Calculated properties

[LDA] ordered Cd0.2Zn0.8S (space group #119) (remark: without LO-TO splitting): top zone-centre optical mode = 342 1/cm
[PBEsol] ZnPbAl (space group #99) (remark: without LO-TO splitting): top zone-centre optical mode = 222 1/cm